PBEsol ΔSCF on r²SCAN+rVV10 geometries run on α-cristobalite SiO2(101) with 4.9 single silanols per nm², Hf atom (in C10H18HfNO; bonded to O, N and 5 C, and to O of the surface) of the adsorbed product of the step O-Hf(C5H5)(NMe2)2* + iPrOH → O-Hf(C5H5)(NMe2)(OiPr)* + HNMe2 (earlier: HfCp(NMe2)3 binds at O-H and loses NMe2 as HNMe2), coverage 0.61 per nm² (remark: not checked against measurements; the product may have lower forms; less sure for a transition metal in a compound) finished: core-level shift (CLS) of Hf 4f7/2 referenced to Hf with 3 N and 5 C bonded neighbors in the isolated HfCp(NMe2)3 molecule = 1.00 eV